Relaxed structures from a DFT study of the aqueous cleavage of the Ti-N bond of Ti(OH)3-NHTi(OH)3 (a cluster model of the oxidised surface of a nitride of Ti) by H3PO4; 3 further explicit waters

They can include metastable forms and fragments. Learned potentials proposed many of the starting structures.

An intermediate (16 H, 1 N, 13 O, 1 P and 2 Ti atoms, singlet), relaxed in B3LYP-D4 in a continuum of water:
33
pbc="F F F"
O 1.545 1.571 3.354
Ti 1.179 1.472 1.534
O 3.108 2.509 1.265
O 0.042 2.639 1.194
N -0.201 -0.134 1.632
Ti -0.837 -1.355 0.067
O 1.689 1.153 -0.547
O 0.884 -1.986 -0.177
O -1.644 -2.583 1.128
O -0.49 0.064 -1.452
P -1.872 0.78 -1.285
O -1.654 2.255 -0.764
O -2.431 -0.12 -0.139
O -2.713 0.854 -2.517
O -2.39 -1.459 -3.882
O -1.56 -2.549 -1.605
O 2.684 -0.557 1.499
H 1.091 2.21 3.923
H 3.245 2.986 0.43
H 2.16 -1.217 0.992
H 0.192 -0.784 2.32
H 2.438 0.561 -0.718
H 3.353 3.124 1.976
H -1.833 -2.166 -2.491
H -1.685 -1.349 -4.539
H -1.049 0.242 2.066
H 0.902 0.766 -1.031
H -2.577 -2.832 1.22
H -2.54 -0.554 -3.502
H 1.406 -1.773 -0.967
H -2.23 -3.21 -1.373
H -1.014 2.384 0.008
H 2.8 -0.944 2.38

An intermediate (16 H, 1 N, 13 O, 1 P and 2 Ti atoms, singlet), relaxed in B3LYP-D4 in a continuum of water:
33
pbc="F F F"
O -1.625 2.047 -0.69
Ti -0.992 1.6 1.111
O -1.242 2.971 1.991
O -2.426 0.325 1.47
N 1.054 1.709 0.368
Ti 1.379 0.377 -1.185
O 3.112 0.662 -1.662
O 2.149 -0.981 0.337
O 0.525 1.519 -2.29
O -1.173 -2.343 -2.115
P -1.51 -1.259 -1.15
O -0.296 -0.51 -0.572
O -2.286 -1.818 0.11
O -2.435 -0.16 -1.818
O 1.397 -1.384 -2.476
O -0.014 0.457 2.72
O 0.217 -2.109 1.919
H -2.244 0.764 -1.437
H -2.873 0.35 2.328
H -2.444 -1.028 0.764
H 1.731 1.559 1.121
H 3.882 0.082 -1.563
H 1.496 -1.424 0.933
H -0.34 1.842 -1.925
H 1.214 2.663 0.031
H -0.595 -2.306 1.417
H -2.122 2.87 -0.804
H 0.533 -1.862 -2.541
H 1.736 -1.271 -3.378
H 0.841 0.758 3.063
H 0.085 -0.51 2.524
H 2.915 -0.733 0.876
H 0.351 -2.857 2.522

The products' complex (16 H, 1 N, 13 O, 1 P and 2 Ti atoms, singlet), relaxed in B3LYP-D4 in a continuum of water:
33
pbc="F F F"
O -1.825 -0.383 -1.886
Ti -0.849 -1.44 -1.065
O -1.314 -0.811 0.873
O -1.798 -3.046 -0.953
N 0.268 -2.219 -2.789
Ti 0.017 2.528 1.228
O 0.857 -2.811 0.164
O 0.156 4.17 1.967
O -1.659 1.84 1.434
O 1.244 1.396 2.036
P 1.615 -0.103 2.382
O 0.409 -0.846 2.88
O 2.619 0.016 3.628
O 2.329 -0.712 1.194
O 0.317 2.54 -0.54
O 0.91 -0.168 -0.992
O -1.638 2.284 -2.247
H -1.61 0.124 0.988
H -1.376 2.455 -3.165
H 1.463 -2.204 0.65
H 0.738 -1.478 -3.315
H 0.425 -3.345 0.848
H 0.208 5.013 1.487
H -2.674 -3.12 -1.361
H -0.332 -2.725 -3.445
H 0.993 -2.873 -2.481
H 3.475 0.424 3.412
H -2.36 2.162 2.023
H -0.43 2.53 -1.227
H 0.717 0.795 -0.95
H 1.529 -0.335 -0.227
H -1.746 1.298 -2.183
H -0.676 -0.956 1.635

The reactants' complex (16 H, 1 N, 13 O, 1 P and 2 Ti atoms, singlet), relaxed in B3LYP-D4 in a continuum of water:
33
pbc="F F F"
O 3.911 -1.249 -0.09
Ti 2.288 -0.994 -0.083
O 1.618 -1.39 1.639
O 1.957 -0.436 -2.138
N 1.909 1.058 0.245
Ti -0.099 1.644 -0.071
O -0.306 0.673 -1.445
O -0.43 0.253 1.549
O 0.184 3.298 -0.861
O -2.003 -1.233 -1.792
P -2.33 -1.898 -0.386
O -3.673 -2.72 -0.687
O -1.227 -2.841 0.022
O -2.706 -0.836 0.621
O -0.056 2.905 1.887
O 1.205 -2.644 -0.781
O -2.229 1.775 0.205
H 0.348 4.095 -0.334
H 2.191 -1.541 2.405
H 1.07 0.03 -2.125
H 2.208 1.32 1.19
H 2.593 0.182 -2.532
H 0.299 -0.406 1.729
H -3.534 -3.542 -1.188
H -1.319 -0.485 -1.711
H -2.606 0.855 0.295
H -1.256 -0.268 1.38
H 0.564 3.645 1.981
H 0.045 2.368 2.689
H 1.2 -2.787 -1.741
H 0.234 -2.721 -0.468
H -2.533 2.27 0.984
H 2.483 1.622 -0.39

The reactants' complex (16 H, 1 N, 13 O, 1 P and 2 Ti atoms, singlet), relaxed in B3LYP-D4 in a continuum of water:
33
pbc="F F F"
O 2.351 -0.134 3.066
Ti 1.177 -0.166 1.917
O -0.468 -0.616 2.77
O -2.558 1.274 -0.892
N 0.456 1.82 1.725
Ti -1.091 2.141 0.323
O -1.493 3.726 0.425
O -2.142 1.121 1.854
O 0.183 1.879 -1.091
O 0.455 -2.36 -1.367
P -0.664 -1.524 -1.939
O -0.103 -0.221 -2.653
O -1.213 -2.38 -3.18
O -1.775 -1.157 -0.991
O 2.058 0.376 0.096
O 2.969 -1.365 -1.692
O 1.318 -2.075 1.057
H 0.473 2.641 -1.616
H -0.487 -0.751 3.73
H -2.352 0.277 -0.984
H 0.147 2.128 2.652
H -3.489 1.36 -0.629
H -3.02 0.759 1.653
H -0.009 0.587 -2.057
H 0.934 -2.207 0.128
H 2.106 -1.846 -1.701
H -1.597 0.379 2.283
H 2.477 -0.286 -0.527
H 1.478 0.969 -0.453
H 3.615 -2.003 -1.354
H -1.973 -1.977 -3.633
H 1.008 -2.814 1.604
H 1.229 2.446 1.476
